DFT results

Formula	Symmetry	Case	Theory	Remark	Result
rock-salt AgCl	-	Pb substitutional on Ag, 1 in 16	DFT-PBEsol	doubtful	substitution energy E_sub 0.04 eV
rubidium potassium sodium sulfide (Rb₂KNaS₆)	Cm, no. 8	-	DFT-PBEsol	-	harmonic mean of the directional hole effective masses 2.480 mₑ; Hill shear modulus 9.39 GPa; VRH Young's modulus 24.23 GPa; max. Γ phonon freq. (computed cell) 460.6 cm^-1; Voigt-Reuss-Hill Poisson ratio ν_VRH 0.290; longitudinal sound velocity v_l (polycrystalline) 3.438 km s⁻¹
HfZrGe₂O₈	Pm, no. 6	-	DFT-PBEsol	-	mean interatomic distance between hafnium and its 5 nearest neighbouring atoms 1.999 Å; mean interatomic distance between zirconium and its 5 nearest neighbouring atoms 2.019 Å
nickel zinc oxide (Ni₃Zn₂O₈)	P6₃mc, no. 186	neutral Zn vacancy defect (4-fold site), 26-atom cell	PBE0	-	calculated largest spacing between adjacent energy levels near the Fermi level 1.638 eV; calculated HOMO-LUMO gap 1.638 eV; total magnetization of the cell 2 μ_B; maximum local spin moment 0.581 μ_B
intermetallic NiCu	P-6m2, no. 187	-	DFT (LDA)	doubtful	density of electronic states g(E) within roughly 0.2 eV on either side of the Fermi level 0.817 states/eV per atom
indium gallium aluminum nitride (In₂Ga₃AlN₆)	Cm, no. 8	-	HSE06@PBE	-	calculated largest spacing between adjacent energy levels near the Fermi level 2.067 eV; calculated HOMO-LUMO gap 2.067 eV
GeSiCSn	Pm	neutral Si vacancy (next to 4 Ge), 24-atom cell	DFT-PBE	-	density of electronic states g(E) within roughly 0.4 eV on either side of the Fermi level 0.158 states/eV per atom
SiGe₅N₈	Pm, no. 6	neutral Ge vacancy defect (site 4 of 5), 28-atom cell	DFT-PBE	-	total magnetization of the cell 4 μ_B; maximum local spin moment 0.379 μ_B
ThCr2Si2-type BaRh₂As₂	-	neutral As vacancy defect, 25-atom cell	DFT (r2SCAN)	-	density of electronic states g(E) within roughly 0.4 eV on either side of the Fermi level 0.506 states/eV per atom
hafnium zirconium titanium sulfide (Hf₂ZrTiS₈)	P2/m, no. 10	-	vdW-DF-C09	doubtful	m_e* 0.67 mₑ
TaAsP	P2/m	(001) surface, 20.0 Å film	DFT-PBE	-	average nearest-neighbor distance 2.515 Å; separation of the film's two opposite outermost atomic planes 18.28 Å; minimum interatomic distance 2.249 Å
zinc gold germanide (ZnAuGe₂)	Pmn2₁, no. 31	(010) surface plane, 13.0 Å film	DFT-PBE	-	density of electronic states g(E) within roughly 0.2 eV on either side of the Fermi level 0.332 states/eV per atom
perovskite RbMnF₃	Pm-3m, no. 221	-	DFT-PBE	not the ground state	V/N 15.9 Å³/atom
(110) monoclinic Nb₆C₅ surface	-	4.5 Å film	DFT-PBEsol	-	work function φ 3.40 eV
K3B2Nb3O12	P-62m	neutral Nb-on-K antisite, 40-atom cell	DFT-PBE	-	calculated largest spacing between adjacent energy levels near the Fermi level 2.511 eV; calculated HOMO-LUMO gap 0.000 eV
SnPtS₂Se₂	P3m1, no. 156	neutral antisite Se on the Sn sublattice, 24-atom cell, from the pure elements	MACE-MPA-0+D3(BJ) (machine-learned potential)	-	formation energy 2.29 eV
SnGe2SeTe2	P3m1	Sb substituting for Ge (next to 6 Te), 1 in 8	DFT-PBEsol	doubtful: it includes the strain energy of another functional's geometry	substitution energy E_sub 0.60 eV
WMoSi4	P21/m	neutral W vacancy, 24-atom cell, from the pure elements	DFT-PBE	doubtful: it includes the strain energy of another functional's geometry	formation energy 3.04 eV
Zr₈CN₇	P-1, no. 2	O substitutional on N (site 2 of 4), 1 in 14	DFT (r2SCAN)	-	density of electronic states g(E) within roughly 0.4 eV on either side of the Fermi level 0.295 states/eV per atom
Al₃GaTe₂SeS	P3m1, no. 156	-	PET-OMAD-S+D3(BJ) (machine-learned potential)	-	c44 8.98 GPa; max. Γ phonon freq. (computed cell) 448.6 cm^-1; formation energy referenced to the P3m1 phases of Ga₄Te₂SeS and Al₄Te₂SeS -25.28 meV atom⁻¹; Voigt-Reuss-Hill Poisson ratio ν_VRH 0.290
ZrCuSiAs	P4/nmm, no. 129	Ta substitutional on Zr, 1 in 8	DFT (LDA)	-	density of electronic states g(E) within roughly 0.4 eV on either side of the Fermi level 0.243 states/eV per atom
potassium iridium oxide (K₄IrO₄)	I4/m, no. 87	(100) surface plane, 11.7 Å film	DFT-PBEsol	-	maximum local spin moment 1.104 μ_B
CaMg2Sb2	P-3m1	(0001) surface, 14.9 Å film	HSE06@PBE	-	CBM depth below vacuum 2.37 eV
gallium telluride (Ga₂Te₃)	Cc, no. 9	(010) surface plane, 19.3 Å film	DFT-PBE	-	IP 4.89 eV